First-principles data

| formula | functional | remark | distance from the O atom to its nearest neighbour, W (charge 0) [Å] | Bader charge of the O atom (charge 0) [e] | distance from the Mn atom to its nearest neighbour, O (charge -1) [Å] | Bader charge of the Mn atom (charge -1) [e] | distance from the O atom to its nearest neighbour, W (charge -1) [Å] | Bader charge of the O atom (charge -1) [e] |
|---|---|---|---|---|---|---|---|---|
| Mn on W's site beside O on Se's site in free-standing monolayer 2H-WSe2 | HSE06 | such sites, shapes and spins missed their lab check | 1.99 | -1.17 | 2.22 | 1.13 | 1.99 | -1.18 |